With vdW-DF-cx, we obtain for a neutral Se vacancy (site 1 of 2) in Cu2FeSiSe4 (space group Fmm2) (32-atom cell, from the pure elements) (remark: doubtful: it includes the strain energy of another functional's geometry) a formation energy E_f of 1.58 eV.